{"compound": "PoAsBr", "space_group": "P3m1", "method": "vdW-DF-cx", "heat of formation [eV atom⁻¹]": -0.4}
{"compound": "SnGeSSe3", "space_group": "P21/m", "method": "MACE-MPA-0+D3(BJ) (machine-learned potential)", "heat of formation [eV atom⁻¹]": -0.3}
{"compound": "Pb₂Si₇C", "space_group": "R3m", "method": "PET-OMat-S (machine-learned potential)", "heat of formation [eV atom⁻¹]": 0.4}
{"compound": "Pt₅Au₃", "space_group": "R3̄m", "method": "SevenNet-0 (machine-learned potential)", "heat of formation [eV atom⁻¹]": 0.1}